optB88-vdW//rev-vdW-DF2 run on reaction Al(CH3CH(CH2)CH3)(hfac)* → Al(CH3CH(CH2)CH3)* + hfac* on Al/Cu-terminated θ-CuAl2(101), hfac: hexafluoroacetylacetonate (remark: the same calculation in rev-vdW-DF2 missed its lab check; the saddle has no imaginary mode on a rigid slab) finished: activation barrier from the adsorbed reactant = 1.39 eV
rev-vdW-DF2 run on reaction Zr(CH2)* → Zr* + CH2* on Al-terminated D023-ZrAl3(110) (remark: this method missed its lab check) finished: activation barrier from the adsorbed reactant = 0.91 eV
optB88-vdW//rev-vdW-DF2 run on dissociation of adsorbed HI into H and I on the mixed Al/Ni-terminated (110) surface of NiAl at a precoverage of 7.5 I per nm², A = 0.94 nm² (remark: the same calculation in rev-vdW-DF2 missed its lab check on clean surfaces' barriers; the barrier may be too high, as the path starts above the reactants' lowest state; the layer rearranges into a higher form than its reference, and a lower one may exist) finished: activation barrier from the adsorbed reactant = 0.60 eV, energy of the transition state relative to the gas-phase reactant = 0.24 eV
r²SCAN+rVV10//rev-vdW-DF2 run on F-transfer step from adsorbed CF4 to the Ir(100) surface, CF4* → CF3* + F* (remark: the same calculation in rev-vdW-DF2 missed its lab check) finished: activation barrier from the adsorbed reactant = 1.98 eV, energy of the transition state relative to the gas-phase reactant = 1.74 eV